Simulation summary

PBE predicts that Zr<sub>4</sub>Mo<sub>2</sub>BN (P-3m1, #164) has a density of 7.336 g/cm3, an average nearest-neighbour interatomic distance of 2.477 Å, an a-axis lattice constant of 3.246 Å, a c of 14.43 Å and an average B-site bond length (6 nearest neighbors) of 2.390 Å.
rev-vdW-DF2 gives Mo3Se4Te2 (P-3m1) a density of 7.205 g/cm3, an average nearest-neighbour interatomic distance of 2.598 Å, an a-axis lattice constant of 3.355 Å, a c of 20.30 Å and an average Mo-site bond length (6 nearest neighbors) of 2.623 Å.